Calculated properties

According to HSE06, Ca incorporated on the Zr sublattice (CaZr) in monoclinic zirconium oxide (P2$_1$/c, monoclinic) (charge -1, spin 1/2, about C1 symmetry, nucleus: O with 2 Zr at 2.12 to 2.22 Å and 1 Ca at 2.28 Å, with the most spin) (remark: this charge is never the stable one) has a p-projected spin magnetization within the atom's PAW sphere of 0.677 electrons.